Simulation summary

| crystal | space group | case | theory | remark | result |
|---|---|---|---|---|---|
| Ni3 Sn4 | C2/m | dilute solid solution of scandium | r2SCAN | it replaces Sn | solution energy at the solubility limit 0.48 eV; volume change -0.4 Å³ per solute atom |
| RhTe | P63/mmc | dilute Si solute | r2SCAN | it replaces Te | solution energy at the solubility limit 0.73 eV; volume change -6.9 Å³ per solute atom |
| Ta5B6 | Cmmm | dilute P solute | r2SCAN | it replaces B | solution energy at the solubility limit 2.05 eV; volume change 6.0 Å³ per solute atom |
| Ti2AlN | P63/mmc | dilute Bi solute | r2SCAN | it replaces Al | solution energy at the solubility limit 0.30 eV; volume change 5.3 Å³ per solute atom |
| Co2 Ga8 Mn1 | Cmmm | dilute solid solution of indium | r2SCAN | it replaces Ga | solution energy at the solubility limit 0.16 eV; volume change 7.1 Å³ per solute atom |
| Rh3 Y7 | P6₃mc | dilute solid solution of aluminum | r2SCAN | it replaces Y | solution energy at the solubility limit 0.78 eV; volume change -15.1 Å³ per solute atom |
| B2 Ir1 V2 | Pnnm | dilute O(B) center | r2SCAN | - | solution energy at the solubility limit 3.46 eV; volume change 5.1 Å³ per solute atom |
| δ-AuSn | - | dilute solid solution of manganese | r2SCAN | it replaces Sn | solution energy at the solubility limit 0.45 eV; volume change -8.2 Å³ per solute atom; magnetic moment m of the solute 4.4 μ_B |
| 1T-VSe₂ | - | dilute solid solution of gallium | r²SCAN+rVV10 | it replaces V | solution energy at the solubility limit 1.19 eV; volume change 2.5 Å³ per solute atom |
| fluorite-type NiSi₂ | - | dilute solid solution of aluminum | r2SCAN | it replaces Si | solution energy at the solubility limit -0.17 eV; volume change 0.1 Å³ per solute atom |
| Mg1 Pd2 Sb1 | Fm3̄m | dilute solid solution of niobium | r2SCAN | it replaces Mg | solution energy at the solubility limit 0.59 eV; volume change 3.2 Å³ per solute atom |
| L12 Pt3Ag | Pm-3m | dilute Pd solute | r2SCAN | it replaces Ag | solution energy at the solubility limit -0.29 eV; volume change -1.9 Å³ per solute atom |
| C54-TiSi₂ | - | dilute solid solution of ruthenium | r2SCAN | it replaces Ti | solution energy at the solubility limit 0.55 eV; volume change -5.6 Å³ per solute atom |
| Ge2 Rh2 Th1 | I4/mmm | dilute solid solution of tungsten | r2SCAN | it replaces Rh | solution energy at the solubility limit 1.07 eV; volume change 4.5 Å³ per solute atom |
| C1 Mo2 | P3̄1m | dilute solid solution of nickel | r2SCAN | it replaces Mo | solution energy at the solubility limit 1.00 eV; volume change -3.4 Å³ per solute atom |
| SrNi2P2 | I4/mmm | dilute Hf solute | r2SCAN | it replaces Ni | solution energy at the solubility limit 1.57 eV; volume change 11.2 Å³ per solute atom |
| Sn3Ge | P-4m2 | dilute P solute | r2SCAN | it replaces Sn | solution energy at the solubility limit 0.44 eV; volume change -11.2 Å³ per solute atom |
| Pd2 Sn1 Y1 | Fm3̄m | dilute solid solution of calcium | r2SCAN | it replaces Y | solution energy at the solubility limit 0.24 eV; volume change 0.0 Å³ per solute atom |
| Ag1 Pb1 Tb1 | P6₃mc | dilute solid solution of antimony | r2SCAN | it replaces Pb | solution energy at the solubility limit 0.70 eV; volume change -2.8 Å³ per solute atom |
| P4 Rh6 Sc1 | P6̄ | dilute solid solution of manganese | r2SCAN | it replaces Rh | solution energy at the solubility limit 0.02 eV; volume change -0.4 Å³ per solute atom; magnetic moment m of the solute 3.4 μ_B |
| Ge6 Mn6 Zr1 | P6/mmm | dilute solid solution of molybdenum | r2SCAN | it replaces Mn | solution energy at the solubility limit 0.51 eV; volume change 9.0 Å³ per solute atom |
| alpha-Nb₂C | Pnma | dilute solid solution of molybdenum | r2SCAN | it replaces Nb | solution energy at the solubility limit 0.23 eV; volume change -2.8 Å³ per solute atom |
| C54 TiGe₂ | - | dilute solid solution of arsenic | r2SCAN | it replaces Ge | solution energy at the solubility limit 0.50 eV; volume change 0.1 Å³ per solute atom |
| Al1 N4 Ti3 | Pm3̄m | dilute solid solution of chromium | r2SCAN | it replaces Al | solution energy at the solubility limit -1.79 eV; volume change -0.8 Å³ per solute atom; magnetic moment m of the solute 1.0 μ_B |
| Hf2 Pd1 Sb3 | P4̄m2 | dilute solid solution of aluminum | r2SCAN | it replaces Pd | solution energy at the solubility limit -0.24 eV; volume change 0.8 Å³ per solute atom |
| Ni3P-type Ta₃Ge | - | dilute solid solution of silicon | r2SCAN | it replaces Ge | solution energy at the solubility limit 0.09 eV; volume change -1.9 Å³ per solute atom |
| CsCl-type RuSi | Pm3̄m | dilute solid solution of phosphorus | r2SCAN | it replaces Si | solution energy at the solubility limit 1.12 eV; volume change 0.8 Å³ per solute atom |
| Ca1 Ge2 Ru2 | I4/mmm | dilute solid solution of bismuth | r2SCAN | it replaces Ge | solution energy at the solubility limit 1.04 eV; volume change 10.9 Å³ per solute atom |
| Al1 Co2 Si2 | P3̄m1 | dilute solid solution of tin | r2SCAN | it replaces Si | solution energy at the solubility limit 1.49 eV; volume change 10.0 Å³ per solute atom |
| Co1 Ru3 | P6̄m2 | dilute solid solution of niobium | r2SCAN | it replaces Co | solution energy at the solubility limit -0.22 eV; volume change 6.2 Å³ per solute atom; magnetic moment m of the solute -0.1 μ_B |
| Al9 Ba1 Ir2 | P6/mmm | dilute solid solution of hafnium | r2SCAN | it replaces Al | solution energy at the solubility limit 2.05 eV; volume change 13.2 Å³ per solute atom; maximum binding energy between the solute and a neighbouring vacancy 1.35 eV |
| MoN | P63/mmc | dilute W solute | r2SCAN | it replaces Mo | solution energy at the solubility limit 0.18 eV; volume change 0.3 Å³ per solute atom |